alpha-GaN, Mn–vacancy complex (Mn$_\text{Ga}$–V$_\text{N}$), charge +1, spin 2, about Cs symmetry, nucleus: Ga with 4 N at 1.94 to 1.96 Å, 3.13 Å from the atom with the most spin, mean of 2 alike by DD-PBE0 on HSE06 geometries (remark: the isotropic part lacks core polarization) -> isotropic hf interaction constant a of ⁶⁹Ga 16.7 MHz, anisotropic part (A∥ − a$_{iso}$)/2 of the ⁶⁹Ga hyperfine interaction 1.15 MHz
monoclinic Ga$_2$O$_3$, S–vacancy complex (S$_\text{O}$–V$_\text{Ga}$), charge 0, spin 1/2, on the Ga site with 4 O at a mean 1.84 Å and the O site with 3 Ga at a mean 1.87 Å, about C1 symmetry, nucleus: Ga with 6 O at 1.95 to 2.13 Å, 3.43 Å from the atom with the most spin by DFT-HSE06 (remark: a lower, rearranged state exists; the isotropic part lacks core polarization) -> isotropic hf interaction constant a of ⁶⁹Ga -27.5 MHz, anisotropic part (A∥ − a$_{iso}$)/2 of the ⁶⁹Ga hyperfine interaction 0.20 MHz